Simulation summary

[r2SCAN+U] KBrF4 (I4/mcm): volumetric mass density = 3.08 g/cm³, energy relative to competing phases = -76 meV atom⁻¹
[DFT-PBEsol] Sc8SbSi7O28 (Cm): volumetric mass density = 3.64 g/cm³, energy relative to competing phases = 57 meV atom⁻¹
[DFT-r2SCAN] tetragonal Au₂Pd₅Ta (I4/mmm, tetragonal): volumetric mass density = 14.60 g/cm³, energy relative to competing phases = -7 meV atom⁻¹, cohesive energy (E_coh) = 4.75 eV atom⁻¹, electronic DOS g(EF) = 0.37 per eV per atom
[DFT-r2SCAN] triclinic Nb₃₁Mg₁₆SbO₉₆ (P1, triclinic): volumetric mass density = 5.01 g/cm³, energy relative to competing phases = 3 meV atom⁻¹, cohesive energy (E_coh) = 6.44 eV atom⁻¹